First-principles data

Crystal & Space group & Case & Theory & Remark & Formation energy [eV] \\
\hline
rutile TiO2 & P42/mnm & neutral F interstitial, 24-atom cell, O-rich & DFT-r2SCAN & doubtful: it includes the strain energy of another functional's geometry & 1.21 \\